{"formula": "barium silver arsenide (BaAg₄As₂)", "sg": "P4₂/mnm", "case": "selenium substitutional on arsenic (Se_As), 1 in every 8 substituted", "xc": "DFT (PBEsol)", "substitution energy [eV]": -0.65}
{"formula": "Ti2TaB6", "sg": "P-31m", "case": "neutral Ta-on-Ti antisite, 54-atom cell", "xc": "DFT (PBEsol)", "average DOS within approximately ±0.4 eV of the Fermi level [states/eV per atom]": 0.220}
{"formula": "lanthanum silver gold oxide (La₆AgAuO₁₂)", "sg": "C2/m", "xc": "HSE06 hybrid DFT", "threshold energy for strong absorption (10 per micrometer) [eV]": 3.494, "reflectance R at λ = 589 nm [%]": 15.13, "refractive index at a wavelength of 589 nm": 2.273, "optical extinction coefficient at a wavelength of 589 nm": 0.000, "refractive index at a wavelength of 193 nm": 2.487, "optical extinction coefficient at a wavelength of 193 nm": 0.589}
{"formula": "intermetallic Sc₄RhAu₂Ag (112̄0) surface", "sg": "R3̄m", "case": "film thickness 9.4 Å", "xc": "DFT (PBEsol)", "work function φ [eV]": 3.54}
{"formula": "B3 aluminium arsenide", "case": "lead substitutional on aluminum (Pb_Al), 1 in every 27 substituted", "xc": "optB88-vdW+U", "remark": "doubtful", "net spin magnetic moment per cell [Bohr magnetons]": 0.242, "maximum local spin moment [Bohr magnetons]": 0.027}
{"formula": "intermetallic Mg₂AuZn₃", "sg": "Fmmm", "case": "neutral gold on the magnesium site (Au_Mg) (next to 2 Au, 2 Mg and 10 Zn), 36-site supercell", "xc": "HSE06 hybrid DFT", "average DOS within approximately ±0.4 eV of the Fermi level [states/eV per atom]": 0.247}
{"formula": "BaCu2Te2", "sg": "Pnma", "case": "(010) surface, 6.6 Å film", "xc": "HSE06 hybrid DFT", "specific surface energy [J/m2]": 0.44}
{"formula": "SbTeBr", "sg": "P3m1", "case": "sheet, 2 layers", "xc": "r²SCAN+D3(BJ)", "computed bandgap [eV]": 0.73}